With MACE-MPA-0+D3(BJ) (machine-learned potential), we obtain for Cd4HgS5 (Cm, no. 8) a formation energy of -0.58 eV atom⁻¹.
With LAK, we obtain for TiNbCN (R3m, no. 160) (remark: doubtful: it includes the strain energy of another functional's geometry) a formation energy of -1.07 eV atom⁻¹.
Calculations on InGaBi2 (P4/mmm) with PW91 yield a formation energy of 0.08 eV atom⁻¹.
With GGA-PBEsol, we obtain for trirutile ZnTa2O6 a formation energy of -2.56 eV atom⁻¹.
Calculations on SnPbSSe (Pm) with r²SCAN (remark: doubtful: it includes the strain energy of another functional's geometry) yield a formation energy of -0.55 eV atom⁻¹.
Calculations on Sc3C2Cl (P-3m1) with AM05 yield a formation energy of -0.98 eV atom⁻¹.
Calculations on GeZrTi2O8 (I-4m2, no. 119) with GGA-PBE (remark: doubtful: it includes the strain energy of another functional's geometry) yield a formation energy of -2.51 eV atom⁻¹.
Calculations on BiSb3S6 (R3m, no. 160) with LAK (remark: doubtful: it includes the strain energy of another functional's geometry) yield a formation energy of -0.23 eV atom⁻¹.
Calculations on AlBNSb (Pmm2, no. 25) with vdW-DF-C09 yield a formation energy of -0.05 eV atom⁻¹.
With GGA-PBEsol, we obtain for 312 MAX phase Ti3C2Ge a formation energy of -0.94 eV atom⁻¹.
With RPBE, we obtain for Li2BiNbO6 (R3, no. 146) (remark: doubtful: it includes the strain energy of another functional's geometry) a formation energy of -1.73 eV atom⁻¹.
Calculations on TiSiC2 (P3m1, no. 156) with GGA-PBEsol yield a formation energy of -0.09 eV atom⁻¹.
With r2SCAN+rVV10, we obtain for LuTaO4 (I-4m2, no. 119) (remark: doubtful: it includes the strain energy of another functional's geometry) a formation energy of -3.59 eV atom⁻¹.
With LDA, we obtain for Hf2NTe (Pmm2, no. 25) a formation energy of -0.94 eV atom⁻¹.
Calculations on MnFeNi6 (P4/mmm, no. 123) with GGA-PBE yield a formation energy of -0.11 eV atom⁻¹.
With GGA-PBEsol, we obtain for TiMoNb3Ru5 (Pm, no. 6) (remark: doubtful: it includes the strain energy of another functional's geometry) a formation energy of -0.20 eV atom⁻¹.
With GGA-PBE, we obtain for PbHfO3 (Imma) a formation energy of -2.58 eV atom⁻¹.
Calculations on ScCr2 (P63/mmc) with WC yield a formation energy of 0.14 eV atom⁻¹.
Calculations on B2 TaRu (Pm-3m) with rSCAN yield a formation energy of -0.30 eV atom⁻¹.
Calculations on LaTi2AlO6 (Pmn21) with MACE-MPA-0 (machine-learned potential) yield a formation energy of -3.01 eV atom⁻¹.
Calculations on Co2Ti2NiCuAl6 (Pmm2) with GGA-PBEsol yield a formation energy of -0.38 eV atom⁻¹.
With optB88-vdW, we obtain for TaW2MoTe8 (Pmm2, no. 25) a formation energy of -0.16 eV atom⁻¹.
With PET-OMat-S (machine-learned potential), we obtain for CoNi2Si6 (Cmmm, no. 65) a formation energy of -0.41 eV atom⁻¹.
Calculations on Al3B3N4As2 (P3m1, no. 156) with rVV10 (remark: doubtful: it includes the strain energy of another functional's geometry) yield a formation energy of -0.11 eV atom⁻¹.